Ru₃Co₂Al₅ [R-3m], at 12 GPa | LAK | electronic DOS in a window of about ±0.2 eV centered on the Fermi energy 0.435 states/eV per atom
Bi₂RuFeO₆ [P4/mmm] | MS2 (remark: doubtful: the run may have ended in a false, metastable or unconverged electronic or spin state) | electronic DOS in a window of about ±0.2 eV centered on the Fermi energy 0.543 states/eV per atom | near-EF spin polarization -88.48 % | largest local magnetic moment (spin contribution) 1.106 μB
Mo₂NbSnS₈ [Amm2], -2.4% uniaxial strain parallel to [001] | r²SCAN+D3(BJ) | lattice parameter along the a axis 12.18 Å | unit-cell edge length b 6.853 Å | cell length c 11.20 Å | ρ 4.691 g/cc | ⟨dNN⟩ 2.431 Å | minimum first-shell distance around Sn 2.529 Å
C16H4Cl4N4 [P-1] | HSE06+D3(BJ) | calculated bandgap energy 2.28 eV